First-principles data

Li2GeO3 in C2/m | r2SCAN shifted to the HSE06 gap | direct absorption edge (α = 1 μm⁻¹): 6.64 eV | theoretical optical absorption onset relative to Eg: 0.22 eV | direct absorption edge (α = 10 μm⁻¹): 7.01 eV | direct contribution to the absorption coefficient at 589 nm: 0.00 per μm | limiting efficiency of a 0.5-micrometre-thick solar cell based on the direct absorption spectrum: 0.0 %
DyI2Cl in C2/m | r2SCAN+rVV10 shifted to the HSE06 gap (remark: 4f levels left out) | direct absorption edge (α = 1 μm⁻¹): 4.16 eV | theoretical optical absorption onset relative to Eg: 0.37 eV | direct absorption edge (α = 10 μm⁻¹): 4.36 eV | direct contribution to the absorption coefficient at 589 nm: 0.00 per μm | limiting efficiency of a 0.5-micrometre-thick solar cell based on the direct absorption spectrum: 0.0 %
CuGeO3 in C2/m | r2SCAN+rVV10 shifted to the HSE06 gap | direct absorption edge (α = 1 μm⁻¹): 4.12 eV | theoretical optical absorption onset relative to Eg: 0.18 eV | direct absorption edge (α = 10 μm⁻¹): 4.28 eV | direct contribution to the absorption coefficient at 589 nm: 0.00 per μm | limiting efficiency of a 0.5-micrometre-thick solar cell based on the direct absorption spectrum: 0.0 %
C13H12BrF3O2 in P21 | r2SCAN+rVV10 shifted to the HSE06 gap | direct absorption edge (α = 1 μm⁻¹): 4.13 eV | theoretical optical absorption onset relative to Eg: 0.02 eV | direct absorption edge (α = 10 μm⁻¹): 4.22 eV | direct contribution to the absorption coefficient at 589 nm: 0.00 per μm | limiting efficiency of a 0.5-micrometre-thick solar cell based on the direct absorption spectrum: 0.0 %
Sr2ErPaS6 in P21/c | r2SCAN+rVV10 shifted to the HSE06 gap (remark: 4f levels left out) | direct absorption edge (α = 1 μm⁻¹): 3.33 eV | theoretical optical absorption onset relative to Eg: 0.12 eV | direct absorption edge (α = 10 μm⁻¹): 3.48 eV | direct contribution to the absorption coefficient at 589 nm: 0.00 per μm | limiting efficiency of a 0.5-micrometre-thick solar cell based on the direct absorption spectrum: 2.2 %
BaMnO3 in P63cm | r2SCAN+U shifted to the HSE06 gap | direct absorption edge (α = 1 μm⁻¹): 4.25 eV | theoretical optical absorption onset relative to Eg: 0.23 eV | direct absorption edge (α = 10 μm⁻¹): 4.48 eV | direct contribution to the absorption coefficient at 589 nm: 0.00 per μm | limiting efficiency of a 0.5-micrometre-thick solar cell based on the direct absorption spectrum: 0.0 %
Sr2V(BO3)2 in R-3m | r2SCAN+U shifted to the HSE06 gap | direct absorption edge (α = 1 μm⁻¹): 4.07 eV | theoretical optical absorption onset relative to Eg: 1.08 eV | direct absorption edge (α = 10 μm⁻¹): 7.40 eV | direct contribution to the absorption coefficient at 589 nm: 0.00 per μm | limiting efficiency of a 0.5-micrometre-thick solar cell based on the direct absorption spectrum: 0.1 %
NaEuMo2O8 in I-4 | r2SCAN shifted to the HSE06 gap | direct absorption edge (α = 1 μm⁻¹): 3.11 eV | theoretical optical absorption onset relative to Eg: 0.05 eV | direct absorption edge (α = 10 μm⁻¹): 3.20 eV | direct contribution to the absorption coefficient at 589 nm: 0.00 per μm | limiting efficiency of a 0.5-micrometre-thick solar cell based on the direct absorption spectrum: 3.5 %
NASICON-type RbTi2(PO4)3 | r2SCAN shifted to the HSE06 gap | direct absorption edge (α = 1 μm⁻¹): 4.56 eV | theoretical optical absorption onset relative to Eg: 0.11 eV | direct absorption edge (α = 10 μm⁻¹): 4.67 eV | direct contribution to the absorption coefficient at 589 nm: 0.00 per μm | limiting efficiency of a 0.5-micrometre-thick solar cell based on the direct absorption spectrum: 0.0 %
Sr3UO2(TeO3)4 in C2/c | r2SCAN shifted to the HSE06 gap | direct absorption edge (α = 1 μm⁻¹): 4.00 eV | theoretical optical absorption onset relative to Eg: 0.29 eV | direct absorption edge (α = 10 μm⁻¹): 5.26 eV | direct contribution to the absorption coefficient at 589 nm: 0.00 per μm | limiting efficiency of a 0.5-micrometre-thick solar cell based on the direct absorption spectrum: 0.1 %
C4H7ON in P-1 | r2SCAN+rVV10 shifted to the HSE06 gap | direct absorption edge (α = 1 μm⁻¹): 6.45 eV | theoretical optical absorption onset relative to Eg: 0.05 eV | direct absorption edge (α = 10 μm⁻¹): 6.50 eV | direct contribution to the absorption coefficient at 589 nm: 0.00 per μm | limiting efficiency of a 0.5-micrometre-thick solar cell based on the direct absorption spectrum: 0.0 %
Mg2ZnF6 in Pnnm | r2SCAN shifted to the HSE06 gap | direct absorption edge (α = 1 μm⁻¹): 8.85 eV | theoretical optical absorption onset relative to Eg: 0.96 eV | direct absorption edge (α = 10 μm⁻¹): 9.49 eV | direct contribution to the absorption coefficient at 589 nm: 0.00 per μm | limiting efficiency of a 0.5-micrometre-thick solar cell based on the direct absorption spectrum: 0.0 %
NiMoO4 in P21/c | r2SCAN+U shifted to the HSE06 gap | direct absorption edge (α = 1 μm⁻¹): 4.54 eV | theoretical optical absorption onset relative to Eg: 0.07 eV | direct absorption edge (α = 10 μm⁻¹): 4.71 eV | direct contribution to the absorption coefficient at 589 nm: 0.00 per μm | limiting efficiency of a 0.5-micrometre-thick solar cell based on the direct absorption spectrum: 0.0 %
alpha-PbF2 in Pnma | r2SCAN shifted to the HSE06 gap | direct absorption edge (α = 1 μm⁻¹): 5.90 eV | theoretical optical absorption onset relative to Eg: 0.33 eV | direct absorption edge (α = 10 μm⁻¹): 5.99 eV | direct contribution to the absorption coefficient at 589 nm: 0.00 per μm | limiting efficiency of a 0.5-micrometre-thick solar cell based on the direct absorption spectrum: 0.0 %
Ba2YCu2InO7 in P4/mmm | r2SCAN shifted to the HSE06 gap | direct absorption edge (α = 1 μm⁻¹): 3.18 eV | theoretical optical absorption onset relative to Eg: 0.50 eV | direct absorption edge (α = 10 μm⁻¹): 3.21 eV | direct contribution to the absorption coefficient at 589 nm: 0.00 per μm | limiting efficiency of a 0.5-micrometre-thick solar cell based on the direct absorption spectrum: 2.5 %
Li4ZnNpO6 in C2 | r2SCAN shifted to the HSE06 gap | direct absorption edge (α = 1 μm⁻¹): 4.19 eV | theoretical optical absorption onset relative to Eg: 0.30 eV | direct absorption edge (α = 10 μm⁻¹): 4.67 eV | direct contribution to the absorption coefficient at 589 nm: 0.00 per μm | limiting efficiency of a 0.5-micrometre-thick solar cell based on the direct absorption spectrum: 0.0 %
CsK2VF6 in P21/c | r2SCAN+U shifted to the HSE06 gap | direct absorption edge (α = 1 μm⁻¹): 7.28 eV | theoretical optical absorption onset relative to Eg: 3.57 eV | direct absorption edge (α = 10 μm⁻¹): 7.62 eV | direct contribution to the absorption coefficient at 589 nm: 0.00 per μm | limiting efficiency of a 0.5-micrometre-thick solar cell based on the direct absorption spectrum: 0.0 %
C4H12BKO12Sr in P1 | r2SCAN+rVV10 shifted to the HSE06 gap | direct absorption edge (α = 1 μm⁻¹): 6.20 eV | theoretical optical absorption onset relative to Eg: 0.02 eV | direct absorption edge (α = 10 μm⁻¹): 7.31 eV | direct contribution to the absorption coefficient at 589 nm: 0.00 per μm | limiting efficiency of a 0.5-micrometre-thick solar cell based on the direct absorption spectrum: 0.0 %
CsNaSe in P4/nmm | r2SCAN+rVV10 shifted to the HSE06 gap | direct absorption edge (α = 1 μm⁻¹): 3.25 eV | theoretical optical absorption onset relative to Eg: 0.15 eV | direct absorption edge (α = 10 μm⁻¹): 3.87 eV | direct contribution to the absorption coefficient at 589 nm: 0.00 per μm | limiting efficiency of a 0.5-micrometre-thick solar cell based on the direct absorption spectrum: 2.3 %
CaPa(PO4)2 in P-1 | r2SCAN shifted to the HSE06 gap | direct absorption edge (α = 1 μm⁻¹): 3.18 eV | theoretical optical absorption onset relative to Eg: 0.07 eV | direct absorption edge (α = 10 μm⁻¹): 6.45 eV | direct contribution to the absorption coefficient at 589 nm: 0.00 per μm | limiting efficiency of a 0.5-micrometre-thick solar cell based on the direct absorption spectrum: 1.6 %
DyY3V4O16 in C222 | r2SCAN shifted to the HSE06 gap (remark: 4f levels left out) | direct absorption edge (α = 1 μm⁻¹): 4.85 eV | theoretical optical absorption onset relative to Eg: 0.36 eV | direct absorption edge (α = 10 μm⁻¹): 5.24 eV | direct contribution to the absorption coefficient at 589 nm: 0.00 per μm | limiting efficiency of a 0.5-micrometre-thick solar cell based on the direct absorption spectrum: 0.0 %
SrPtO3 in P63mc | r2SCAN shifted to the HSE06 gap | direct absorption edge (α = 1 μm⁻¹): 4.16 eV | theoretical optical absorption onset relative to Eg: 0.50 eV | direct absorption edge (α = 10 μm⁻¹): 4.52 eV | direct contribution to the absorption coefficient at 589 nm: 0.00 per μm | limiting efficiency of a 0.5-micrometre-thick solar cell based on the direct absorption spectrum: 0.0 %
Co(H3PO4)2(H2PO4)2 in P-1 | r2SCAN+U+rVV10 shifted to the HSE06 gap | direct absorption edge (α = 1 μm⁻¹): 6.32 eV | theoretical optical absorption onset relative to Eg: 1.29 eV | direct absorption edge (α = 10 μm⁻¹): 8.23 eV | direct contribution to the absorption coefficient at 589 nm: 0.00 per μm | limiting efficiency of a 0.5-micrometre-thick solar cell based on the direct absorption spectrum: 0.0 %
Ba3FeO4 in R-3c | r2SCAN+U shifted to the HSE06 gap | direct absorption edge (α = 1 μm⁻¹): 3.54 eV | theoretical optical absorption onset relative to Eg: 0.23 eV | direct absorption edge (α = 10 μm⁻¹): 3.88 eV | direct contribution to the absorption coefficient at 589 nm: 0.00 per μm | limiting efficiency of a 0.5-micrometre-thick solar cell based on the direct absorption spectrum: 1.2 %
CaAg2MnBr6 in R-3 | r2SCAN+U+rVV10 shifted to the HSE06 gap | direct absorption edge (α = 1 μm⁻¹): 4.56 eV | theoretical optical absorption onset relative to Eg: 0.52 eV | direct absorption edge (α = 10 μm⁻¹): 5.17 eV | direct contribution to the absorption coefficient at 589 nm: 0.00 per μm | limiting efficiency of a 0.5-micrometre-thick solar cell based on the direct absorption spectrum: 0.0 %
C6H7Cl2N in P-1 | r2SCAN+rVV10 shifted to the HSE06 gap | direct absorption edge (α = 1 μm⁻¹): 3.78 eV | theoretical optical absorption onset relative to Eg: 0.01 eV | direct absorption edge (α = 10 μm⁻¹): 5.05 eV | direct contribution to the absorption coefficient at 589 nm: 0.00 per μm | limiting efficiency of a 0.5-micrometre-thick solar cell based on the direct absorption spectrum: 0.3 %
Ag7Zr6F31 in R-3 | r2SCAN shifted to the HSE06 gap | direct absorption edge (α = 1 μm⁻¹): 5.42 eV | theoretical optical absorption onset relative to Eg: 0.55 eV | direct absorption edge (α = 10 μm⁻¹): 6.90 eV | direct contribution to the absorption coefficient at 589 nm: 0.00 per μm | limiting efficiency of a 0.5-micrometre-thick solar cell based on the direct absorption spectrum: 0.0 %
C9H15NO4 in P-1 | r2SCAN+rVV10 shifted to the HSE06 gap | direct absorption edge (α = 1 μm⁻¹): 5.15 eV | theoretical optical absorption onset relative to Eg: 0.01 eV | direct absorption edge (α = 10 μm⁻¹): 5.15 eV | direct contribution to the absorption coefficient at 589 nm: 0.00 per μm | limiting efficiency of a 0.5-micrometre-thick solar cell based on the direct absorption spectrum: 0.0 %
C15H18N2 in P-1 | r2SCAN+rVV10 shifted to the HSE06 gap | direct absorption edge (α = 1 μm⁻¹): 4.02 eV | theoretical optical absorption onset relative to Eg: 0.06 eV | direct absorption edge (α = 10 μm⁻¹): 4.17 eV | direct contribution to the absorption coefficient at 589 nm: 0.00 per μm | limiting efficiency of a 0.5-micrometre-thick solar cell based on the direct absorption spectrum: 0.0 %
KPdCl3 in C2/m | r2SCAN+rVV10 shifted to the HSE06 gap | direct absorption edge (α = 1 μm⁻¹): 3.47 eV | theoretical optical absorption onset relative to Eg: 0.41 eV | direct absorption edge (α = 10 μm⁻¹): 4.35 eV | direct contribution to the absorption coefficient at 589 nm: 0.00 per μm | limiting efficiency of a 0.5-micrometre-thick solar cell based on the direct absorption spectrum: 1.6 %
Ca2HgF6 in Immm | r2SCAN shifted to the HSE06 gap | direct absorption edge (α = 1 μm⁻¹): 6.08 eV | theoretical optical absorption onset relative to Eg: 0.99 eV | direct absorption edge (α = 10 μm⁻¹): 6.37 eV | direct contribution to the absorption coefficient at 589 nm: 0.00 per μm | limiting efficiency of a 0.5-micrometre-thick solar cell based on the direct absorption spectrum: 0.0 %
CaSn(CO3)2 in R-3 | r2SCAN shifted to the HSE06 gap | direct absorption edge (α = 1 μm⁻¹): 4.85 eV | theoretical optical absorption onset relative to Eg: 0.03 eV | direct absorption edge (α = 10 μm⁻¹): 4.88 eV | direct contribution to the absorption coefficient at 589 nm: 0.00 per μm | limiting efficiency of a 0.5-micrometre-thick solar cell based on the direct absorption spectrum: 0.0 %